- freestanding (001)-oriented tetragonal HfO2 (P42/nmc) thin film with a thickness of 2 cation layers, hkl in the 3.6 × 3.6 × 5.2 Å cell setting, O → 2 F substitution at a coverage of 2 per 25 Å² on each surface: one-shot HSE06 on r²SCAN+rVV10 orbitals and geometries (remark: not checked against measurements; the film left that phase as it relaxed, and what it became depends on the search; the bare film was held to its symmetry) ΔE per O → 2 F exchange vs. the bare slab (HF in, H2O out, negative if favorable) -2.069 eV
- free-standing ZrO2 slab (parent phase: polar orthorhombic Pca21, orientation: (001), cation layers: 6), polar axis ∥ c, H2O coverage of 4 per 27 Å² cell on each face, face signs from as-cut P: r²SCAN+rVV10 (remark: this method missed its lab check; the film left that phase as it relaxed, and what it became depends on the search; rough, as the bare film leaves this phase) average adsorption energy E_ads per H2O molecule, referenced to the clean slab (negative if favourable) -1.223 eV
- free-standing Hf0.5Zr0.5O2 slab (parent phase: polar orthorhombic Pca21, orientation: (111), cation layers: 5), spontaneous polarization along c, Hf/Zr/Hf/Zr plane sequence, top and bottom surfaces each with 6 H2O added per 45 Å²: PBEsol on r²SCAN+rVV10 geometries (remark: the same calculation in r2SCAN+rVV10 missed its lab check; includes the effect of the field from its faces' net charge) average adsorption energy E_ads per H2O molecule, referenced to the clean slab (negative if favourable) -0.990 eV